- tetragonal Cd4HgSe5 (No. 119), (100)-plane biaxial strain: +3%, cell clamped out of plane: LDA energy relative to the unstrained cell 18.94 meV/atom, mean in-plane stress, positive in tension 3.379 GPa
- tetragonal Zr4CoAu (No. 97), shear strain of +3.6% between the [100] and [001] directions: EAM (force field) energy relative to the unstrained cell 2.782 meV/atom, shear stress 1.219 GPa
- Cu2GaAlO4 (P-3m1), +2% biaxial strain in the (0001) plane: PBEsol energy relative to the unstrained cell 7.010 meV/atom, mean in-plane stress, positive in tension 5.759 GPa
- orthorhombic HfZrNbN3 (No. 44), (001)-plane biaxial strain: +1.6%, cell clamped out of plane: PET-OMAD-S (machine-learned potential) energy relative to the unstrained cell 10.93 meV/atom, mean in-plane stress, positive in tension 9.446 GPa
- rhombohedral Al2NP (No. 160), (0001) plane strained biaxially by +1.5%: PBE+D3(BJ) energy relative to the unstrained cell 4.679 meV/atom, mean in-plane stress, positive in tension 3.363 GPa
- tetragonal InGa3N4 (No. 115), (001) plane strained biaxially by -1.2%: SevenNet-l3i5 (machine-learned potential) energy relative to the unstrained cell 2.235 meV/atom, mean in-plane stress, positive in tension -2.383 GPa
- ScInN2 (R-3m), +1% biaxial strain in the (11-20) plane: PBEsol energy relative to the unstrained cell 3.004 meV/atom, mean in-plane stress, positive in tension 4.005 GPa
- YSc2InN4 (I-4m2), +2% biaxial strain in the (001) plane: MACE-MPA-0+D3(BJ) (machine-learned potential) energy relative to the unstrained cell 11.40 meV/atom, mean in-plane stress, positive in tension 7.101 GPa
- tetragonal Ba2ZrTe4 (No. 139), (001) plane strained biaxially by -2.4%: PBE energy relative to the unstrained cell 10.67 meV/atom, mean in-plane stress, positive in tension -1.895 GPa
- rhombohedral Ge3Si7 (No. 160), (0001) plane strained biaxially by +1.5%: Tersoff (force field) energy relative to the unstrained cell 5.879 meV/atom, mean in-plane stress, positive in tension 2.962 GPa
- tetragonal BST 50/50 (No. 123), [001] axis strained uniaxially by -0.5%: PBEsol energy relative to the unstrained cell 0.284 meV/atom, uniaxial stress, positive in tension -1.413 GPa
- hexagonal TiMoSe4 (No. 187), [0001] axis strained uniaxially by -1%: PBE+D3(BJ) energy relative to the unstrained cell 0.538 meV/atom, uniaxial stress, positive in tension -0.636 GPa
- orthorhombic plumbous oxide (No. 31), (010) plane strained biaxially by +1.5%: rev-vdW-DF2 energy relative to the unstrained cell 1.491 meV/atom, mean in-plane stress, positive in tension 1.033 GPa
- rock-salt CsF (Fm-3m), +4.5% biaxial strain in the (001) plane, other dimensions held: PBEsol energy relative to the unstrained cell 15.73 meV/atom, mean in-plane stress, positive in tension 2.042 GPa
- In6Se5S, two-dimensional crystal, ε_biax = +2% in plane: r2SCAN energy relative to the unstrained cell 6.219 meV/atom, mean in-plane stress, positive in tension 1.410 N/m
- orthorhombic zirconium oxide (No. 29), [100] axis strained uniaxially by +2.4%: PBEsol energy relative to the unstrained cell 5.711 meV/atom, uniaxial stress, positive in tension 6.664 GPa
- trigonal Ga5InN6 (No. 156), (0001) plane strained biaxially by +1%: GFN1-xTB (tight binding) energy relative to the unstrained cell 1.620 meV/atom, mean in-plane stress, positive in tension 1.878 GPa
- trigonal Ga2AlPSb2 (No. 156), (0001) plane strained biaxially by +2.25%: PET-MAD-S 1.6 (machine-learned potential) energy relative to the unstrained cell 9.554 meV/atom, mean in-plane stress, positive in tension 2.502 GPa
- tetragonal Ba2ZrSnO6 (No. 123), [110] axis strained uniaxially by +2%: LDA energy relative to the unstrained cell 4.504 meV/atom, uniaxial stress, positive in tension 5.141 GPa
- trigonal HgZnS2 (No. 156), (11-20) plane strained biaxially by -1%: Stillinger-Weber (force field) energy relative to the unstrained cell 1.847 meV/atom, mean in-plane stress, positive in tension -1.321 GPa
- CoAg3Cu2Sn6 (P-3m1), +2% uniaxial strain along [11-20]: PET-OMat-S (machine-learned potential) energy relative to the unstrained cell 0.553 meV/atom, uniaxial stress, positive in tension 0.444 GPa
- cubic KNbH3 (No. 221), (111) plane strained biaxially by +2%: PET-OMAD-S (machine-learned potential) energy relative to the unstrained cell 1.908 meV/atom, mean in-plane stress, positive in tension 1.567 GPa
- monoclinic In3PAsSb (No. 8), (001)-plane biaxial strain: +2.25%, cell clamped out of plane: PBE energy relative to the unstrained cell 9.924 meV/atom, mean in-plane stress, positive in tension 2.205 GPa
- orthorhombic Hf3SnO8 (No. 38), (001)-plane biaxial strain: +3.6%, cell clamped out of plane: PET-MAD-S 1.6+D3(BJ) (machine-learned potential) energy relative to the unstrained cell 50.93 meV/atom, mean in-plane stress, positive in tension 18.76 GPa
- monoclinic TaMo3S6Se2 (No. 6), (001) plane strained biaxially by +2%: PBE+D3(BJ) energy relative to the unstrained cell 11.18 meV/atom, mean in-plane stress, positive in tension 4.723 GPa
- rhombohedral InGaPAs (No. 160), (0001)-plane biaxial strain: +3.6%, cell clamped out of plane: r2SCAN energy relative to the unstrained cell 30.26 meV/atom, mean in-plane stress, positive in tension 5.096 GPa
- monoclinic Ge3Si3N8 (No. 5), (100) plane strained biaxially by +3%: PET-OMAD-S (machine-learned potential) energy relative to the unstrained cell 17.30 meV/atom, mean in-plane stress, positive in tension 8.773 GPa
- cubic Cs2AgYCl6 (No. 225), ε = +4.5% along [001], all other strain components zero: PET-MAD-S 1.6 (machine-learned potential) energy relative to the unstrained cell 6.992 meV/atom, uniaxial stress, positive in tension 1.421 GPa
- rhombohedral SnGe (No. 166), (0001)-plane biaxial strain: +3%, cell clamped out of plane: PBEsol energy relative to the unstrained cell 18.39 meV/atom, mean in-plane stress, positive in tension 3.376 GPa
- CuAu-I ordered InGaAs2, (001)-plane biaxial strain: +1.5%, cell clamped out of plane: SevenNet-l3i5 (machine-learned potential) energy relative to the unstrained cell 4.240 meV/atom, mean in-plane stress, positive in tension 1.640 GPa
- Mo4IrPt3 (Pmm2), -2.25% biaxial strain in the (001) plane: LDA (remark: doubtful) energy relative to the unstrained cell 32.80 meV/atom
- monoclinic MnPt2CoB2 (No. 8), (001) plane strained biaxially by +3.6%: SevenNet-l3i5 (machine-learned potential) energy relative to the unstrained cell 25.44 meV/atom, mean in-plane stress, positive in tension 9.346 GPa